{"formula": "cubic zirconium oxysulfide", "xc": "HSE06", "theoretical Eg (direct) [eV]": 4.26, "density ρ [g/cm3]": 5.00, "energy above the lowest-energy combination of other phases [meV atom⁻¹]": -21, "experiment": "density = 4.87 g/cm³ (cubic)"}
{"formula": "CdBiSbO₆", "sg": "P312", "xc": "HSE06", "theoretical Eg (direct) [eV]": 2.50}
{"formula": "NbK₃Te₂S₂", "sg": "Fmm2", "xc": "HSE06", "theoretical Eg (direct) [eV]": 2.04}
{"formula": "V₂SrF₆", "sg": "Fddd", "xc": "r2SCAN", "theoretical Eg (direct) [eV]": 2.11}
{"formula": "HfZnTeO₆", "sg": "P312", "xc": "r2SCANh", "theoretical Eg (direct) [eV]": 4.91, "theoretical Eg (with SOC) [eV]": 4.49, "density ρ [g/cm3]": 7.63, "energy above the lowest-energy combination of other phases [meV atom⁻¹]": 7}
{"formula": "RbNa3O2", "sg": "P21/m", "xc": "HSE06", "theoretical Eg (direct) [eV]": 3.35}
{"formula": "barium orthotitanate", "sg": "C2/m", "xc": "HSE06", "theoretical Eg (direct) [eV]": 5.46}
{"formula": "L21 AlTaFe₂", "xc": "HSE06", "theoretical Eg (direct) [eV]": 1.79}
{"formula": "InGePN₄", "sg": "I4̄", "xc": "HSE06", "theoretical Eg (direct) [eV]": 4.46}
{"formula": "CoLiNaN", "sg": "Amm2", "xc": "r2SCAN", "theoretical Eg (direct) [eV]": 0.47}
{"formula": "RbTiF4", "sg": "Cmcm", "xc": "r2SCAN", "theoretical Eg (direct) [eV]": 1.08}
{"formula": "KMnSi2O6", "sg": "C2/c", "xc": "r2SCAN+U", "theoretical Eg (direct) [eV]": 0.96}
{"formula": "CrCaF₅", "sg": "C2/c", "xc": "r2SCAN+U+rVV10", "theoretical Eg (direct) [eV]": 3.39}
{"formula": "LuTlF₄", "sg": "R3̄m", "xc": "PBE", "theoretical Eg (direct) [eV]": 4.27}
{"formula": "HgTl₂SiTe₄", "sg": "I4̄2m", "xc": "HSEsol", "theoretical Eg (direct) [eV]": 0.92, "theoretical Eg (with SOC) [eV]": 0.70, "density ρ [g/cm3]": 7.78, "energy above the lowest-energy combination of other phases [meV atom⁻¹]": -10, "experiment": "density = 7.687 g/cm³ (tetragonal, X-ray density)"}
{"formula": "VCrLiSe₃", "sg": "R3̄", "xc": "r2SCAN+rVV10", "theoretical Eg (direct) [eV]": 1.29}